With PET-OMAD-S (machine-learned potential), we obtain for RuY in P63/mmc a V/N of 22.2 A^3/atom. Calculations on Fe2La3Ge4 in C2/m with DFT-PBEsol yield a V/N of 20.6 A^3/atom.